compound, symmetry, functional, Rh-site Vzz [×10²¹ V/m²], EFG asymmetry parameter η at the Rh site, Si-site Vzz [×10²¹ V/m²], EFG asymmetry parameter η at the Si site
Ga3 Rh1 Sc1 Si2 Y2, Amm2, r2SCAN, 4.35, 0.82, -3.82, 0.21